Computed values

Q: What does LDA give for W2MoO9 [Cmmm] (+1.6% biaxial strain in the (100) plane) (remark: doubtful: the gap is so narrow that the bands may be crossed or inverted)?
A: The calculated smallest direct gap is 0.854 eV.

Q: What does HSEsol give for InScZnO4 [R3m] (on the lattice of InGaZnO4)?
A: The calculated smallest direct gap is 3.773 eV.